Calculated properties

reconstructed a-InGaZnO$_{4}$ surface with OH, further modified with 3.4 HF per nm², recoil ejection of ZnF from the surface, whole ZnF group kicked away from the surface along its normal, ligands shared with neighbours included, 3 Zn-O and 1 F-Zn surface bonds, Zn 1.29 Å below the topmost atom, 1.16 nm² slab cell at 0 K; r2SCAN molecular dynamics (remark: not checked against measurements; may be off, as the trajectory didn't conserve energy well; a learned potential made the glass); outward translational energy of desorbed ZnF(OH) (estimated, 8.927 eV recoil): 0.30 eV